Calculated properties

compound, symmetry, system, theory, computed VBM–CBM gap [eV]
InAl2SbAs2, #44, -, DFT (r2SCAN), 0.89
MgZnTe2, #156, "(11-20)-oriented surface, 8.8 Å film", HSE06@PBE, 3.02